First-principles data

Within HSE06, SnPb (No. 166) is found to have a mean atomic volume of 38.5 Å³ per atom.

Within BEEF-vdW, InSr₃O (No. 221) is found to have a ΔE_f of -1.34 eV atom⁻¹.

InGa6As7 (I-4m2) was studied in r2SCAN, where its mean atomic volume equals 23.5 Å³ per atom.

Within r2SCAN, Co₅NbTi₄ (No. 123) (at a pressure of 4.5 GPa) is found to have a (V − V_0)/V_0 of -2.529 %.

YNiHgGe2 (I-4m2) (+2.25% biaxial strain in the (001) plane) was studied in HISS, where its mean atomic volume equals 18.8 Å³ per atom.

Within r2SCAN+SOC, AgPtCa₆ (No. 38) (uniaxial strain ε = +1.5% along [010]) is found to have a mean atomic volume of 32.4 Å³ per atom.

nickel disilicide (No. 58) was studied in r2SCAN+rVV10, where its density of states within about 0.2 eV of the Fermi energy equals 0.272 states/eV per atom.

Within PET-OMAD-S (machine-learned potential), HfSiGe2O8 (C2/m) is found to have a bulk modulus B of 234 GPa.